Computed values

Crystal	Space group	Case	Functional	Remark	Result
(101̄0)-oriented Sc₃Pt₂Sn₃ surface	P6̄2m	19.3 Å slab	r2SCAN	-	average nearest-neighbor distance 2.794 Å; film thickness (nucleus to nucleus) 17.63 Å; shortest interatomic contact 2.696 Å
Cd₂HgZn₂S₅	Cm	neutral antisite Hg on the Zn sublattice (site 2 of 2), 30-atom host supercell, chemical potentials taken from the elemental phases	r²SCAN+D4	-	E_f 1.56 eV
Ca₂Au₄AgAl₃	C222	In on the Al site (5-fold site), 1 of 9 replaced	HSE06	-	substitutional energy 0.48 eV
CdZn₂HgSTe₃	Amm2	-	HSE06	-	hole effective mass m_h* harmonically averaged over directions 0.202 m₀; mixing energy relative to CdHg₃STe₃ and CdZn₃STe₃ in the Amm2 structure 6.660 meV atom⁻¹
FePt₂	-	(101̄0) thin film, thickness ≈ 13 Å, Cr substituted for the outermost Fe	PBEsol	-	average nearest-neighbor distance 2.592 Å; vertical distance between the top and bottom atoms 10.92 Å; distance from a substituent to the closest unsubstituted atom of the slab 2.541 Å
ScAlN2	C2/m	Si substituting for Al (site 3 of 3), 1 in 8	LAK	-	theoretical widest DOS gap near the Fermi level E_F 1.474 eV; theoretical energy of the lowest unoccupied state relative to the highest occupied state 0.000 eV
Ca3YAl8	P3m1	Sn substituting for Al (site 3 of 4), 1 in 24	r2SCAN	-	lattice constant a 5.655 Å; unit-cell edge length c 9.118 Å; average distance from the dopant site to its 12 nearest neighbors 3.108 Å; relative variation of the volume per atom 1.016 %
SnPb₅SeS₅	Pm	-	r²SCAN-L	doubtful: it includes the strain energy of another functional's geometry	formation energy per atom -0.65 eV/atom
LiLaPtSn	F4̄3m	Pd on the Pt site, 1 of 8 replaced	CAM-B3LYP	-	theoretical widest DOS gap near the Fermi level E_F 2.718 eV; theoretical energy of the lowest unoccupied state relative to the highest occupied state 2.718 eV
Cr₅S₈	C2/m	neutral N at an interstitial site, supercell size: 26 atoms	HSE06	not the ground state; doubtful: the result may owe much to the strain of another method's geometry	cell spin magnetic moment 27.01 μB
(100)-oriented Hg₃STe₂ surface	Imm2	8.9 Å slab	r²SCAN+D4	-	E_surf 0.22 J m-2
V3TeSe	Cmcm	-	PET-OMat-S (machine-learned potential)	doubtful: it includes the strain energy of another functional's geometry	mixing energy relative to V₃Te₂ and V₃Se₂ in the I4/mmm structure -7.825 meV atom⁻¹
Pt4Cu	I4/m	(110) surface, 8.6 Å film	PBEsol	-	electronic density of states near the Fermi level (within about 0.2 eV) 1.465 states/eV per atom
Ba₂YAuO₆	Fm3̄m	neutral vacancy on the O sublattice, 40-atom host supercell, chemical potentials taken from the elemental phases	r²SCAN+rVV10	-	E_f 1.93 eV
Ti3TaCoAl5	P4mm	neutral Al-on-Ti antisite (site 2 of 3), 40-atom cell	PBEsol	-	electronic density of states near the Fermi level (within about 0.4 eV) 0.674 states/eV per atom
ZrCd	P4/nmm	-	LDA	doubtful: it includes the strain energy of another functional's geometry	formation energy per atom -0.13 eV/atom